C8H8N2O2 (C2/c, monoclinic), 1.5 GPa by PBEsol+D3(BJ) -> theoretical E_g 2.32 eV